DFT results

With r2SCAN meta-GGA, we obtain for CaRhBi₂ in P4/nmm a ΔH_f of -0.5 eV/atom.

With r2SCAN meta-GGA, we obtain for ThRe₂SiC in Pnma (no spin) a ΔH_f of -0.5 eV/atom.